DFT results

r2SCAN gives orthorhombic Ga2InRh (space group Cmcm) a mean Bader charge (Rh) of -0.98 e, a mean Bader charge (In) of 0.56 e and a mean Bader charge (Ga) of 0.21 e.
r²SCAN+rVV10 predicts that rhombohedral NiPSe3 (space group R-3) has a mean Bader charge (Ni) of 0.68 e, a mean Bader charge (P) of 0.38 e and a mean Bader charge (Se) of -0.35 e.
r2SCAN predicts that RhPd3Ge2 (space group Pmc21) has a mean Bader charge (Rh) of -0.21 e, a mean Bader charge (Pd) of -0.25 e and a mean Bader charge (Ge) of 0.48 e.
r2SCAN gives tetragonal Al7CuLaCa (space group P4mm) a mean Bader charge (Ca) of 1.37 e, a mean Bader charge (La) of 1.30 e, a mean Bader charge (Cu) of -2.27 e and a mean Bader charge (Al) of -0.06 e.
r²SCAN+rVV10 gives Sr3SbAs2 (space group P-62m) a mean Bader charge (Sr) of 1.41 e, a mean Bader charge (Sb) of -1.38 e and a mean Bader charge (As) of -1.42 e.
r2SCAN gives cubic ZrY6S8 (space group Fm-3m) a mean Bader charge (Y) of 1.81 e, a mean Bader charge (Zr) of 1.74 e and a mean Bader charge (S) of -1.58 e.
r²SCAN+rVV10 predicts that C10H10CuN2O6P2 (space group P-1) has a mean Bader charge (N) of -1.32 e, a mean Bader charge (H) of 0.22 e, a mean Bader charge (Cu) of 1.21 e, a mean Bader charge (C) of 0.08 e, a mean Bader charge (P) of 3.69 e and a mean Bader charge (O) of -1.49 e.
r²SCAN+U predicts that jimboite (Mn3B2O6) has a mean Bader charge (Mn) of 1.56 e, a mean Bader charge (B) of 2.40 e and a mean Bader charge (O) of -1.58 e.
r2SCAN gives cubic Mg3AgS4 (space group Pm-3m) a mean Bader charge (Ag) of 0.56 e, a mean Bader charge (Mg) of 1.71 e and a mean Bader charge (S) of -1.42 e.
r²SCAN+U gives orthorhombic TiNaRb2F6 (space group Immm) a mean Bader charge (Rb) of 0.91 e, a mean Bader charge (Na) of 0.90 e, a mean Bader charge (Ti) of 2.19 e and a mean Bader charge (F) of -0.82 e.
r2SCAN predicts that NaAlNb(PO4)3 (space group R3c) has a mean Bader charge (Na) of 0.91 e, a mean Bader charge (Al) of 2.64 e, a mean Bader charge (Nb) of 3.01 e, a mean Bader charge (P) of 3.92 e and a mean Bader charge (O) of -1.53 e.
r2SCAN predicts that orthorhombic AlTi6C4 (space group Cmcm) has a mean Bader charge (Ti) of 1.50 e, a mean Bader charge (Al) of -1.24 e and a mean Bader charge (C) of -1.94 e.
r²SCAN+rVV10 gives C8H6N2O (space group P21/c) a mean Bader charge (C) of 0.20 e, a mean Bader charge (H) of 0.16 e, a mean Bader charge (O) of -0.75 e and a mean Bader charge (N) of -0.91 e.
r2SCAN gives monoclinic BiTb2Na3S6 (space group C2/m) a mean Bader charge (Na) of 0.87 e, a mean Bader charge (Tb) of 1.96 e, a mean Bader charge (Bi) of 1.39 e and a mean Bader charge (S) of -1.32 e.
r2SCAN predicts that orthorhombic ZnCuSc3 (space group Cmcm) has a mean Bader charge (Sc) of 1.19 e, a mean Bader charge (Cu) of -1.72 e and a mean Bader charge (Zn) of -1.65 e.
r2SCAN predicts that rhombohedral Ga2CuPd4Y (space group R-3m) has a mean Bader charge (Y) of 1.79 e, a mean Bader charge (Pd) of -0.72 e, a mean Bader charge (Cu) of 0.24 e and a mean Bader charge (Ga) of 0.42 e.
r2SCAN predicts that hexagonal Bi2GaZr6 (space group P-62m) has a mean Bader charge (Zr) of 0.91 e, a mean Bader charge (Ga) of -1.96 e and a mean Bader charge (Bi) of -1.74 e.
r2SCAN gives orthorhombic Zn4SrBa (space group Immm) a mean Bader charge (Ba) of 1.15 e, a mean Bader charge (Sr) of 1.36 e and a mean Bader charge (Zn) of -0.63 e.
r2SCAN predicts that orthorhombic GaNi2Er6 (space group Immm) has a mean Bader charge (Er) of 0.98 e, a mean Bader charge (Ni) of -1.87 e and a mean Bader charge (Ga) of -2.12 e.
r2SCAN predicts that tetragonal V5Ge2As (space group I4/mcm) has a mean Bader charge (V) of 0.77 e, a mean Bader charge (Ge) of -1.17 e and a mean Bader charge (As) of -1.49 e.
r2SCAN gives rhombohedral Ag3Ca4 (space group R-3m) a mean Bader charge (Ca) of 1.29 e and a mean Bader charge (Ag) of -1.72 e.
r2SCAN predicts that hexagonal Ga2NiZr6 (space group P-62m) has a mean Bader charge (Zr) of 0.89 e, a mean Bader charge (Ni) of -2.02 e and a mean Bader charge (Ga) of -1.65 e.
r2SCAN gives tetragonal La3Ge6N11 (space group P4bm) a mean Bader charge (La) of 2.03 e, a mean Bader charge (Ge) of 2.09 e and a mean Bader charge (N) of -1.69 e.
r2SCAN predicts that TiVIr6 (space group P4/mmm) has a mean Bader charge (Ti) of 1.64 e, a mean Bader charge (V) of 1.42 e and a mean Bader charge (Ir) of -0.51 e.
r2SCAN predicts that NaRhBi (space group P4/nmm) has a mean Bader charge (Na) of 0.80 e, a mean Bader charge (Rh) of -0.52 e and a mean Bader charge (Bi) of -0.28 e.
r2SCAN predicts that Ho2Ge2O7 pyrogermanate has a mean Bader charge (Ho) of 2.26 e, a mean Bader charge (Ge) of 2.48 e and a mean Bader charge (O) of -1.35 e.
r2SCAN predicts that monoclinic Nb3CuO8 (space group P2_1/c) has a mean Bader charge (Cu) of 0.98 e, a mean Bader charge (Nb) of 2.83 e and a mean Bader charge (O) of -1.19 e.
r2SCAN predicts that orthorhombic Ag3Mg5Ca2 (space group Cmc2_1) has a mean Bader charge (Ca) of 1.34 e, a mean Bader charge (Mg) of 1.12 e and a mean Bader charge (Ag) of -2.75 e.
r²SCAN+rVV10 gives tetragonal Ga2InTe4 (space group P-42m) a mean Bader charge (In) of 0.78 e, a mean Bader charge (Ga) of 0.58 e and a mean Bader charge (Te) of -0.48 e.
r2SCAN gives monoclinic CuY3Se6 (space group P2_1/m) a mean Bader charge (Y) of 1.95 e, a mean Bader charge (Cu) of 0.30 e and a mean Bader charge (Se) of -1.03 e.
r2SCAN gives rhombohedral Al3Pd4 (space group R-3) a mean Bader charge (Pd) of -1.36 e and a mean Bader charge (Al) of 1.81 e.
r2SCAN predicts that sodalite-type Mg4P6N12S has a mean Bader charge (Mg) of 1.72 e, a mean Bader charge (P) of 3.66 e, a mean Bader charge (N) of -2.26 e and a mean Bader charge (S) of -1.67 e.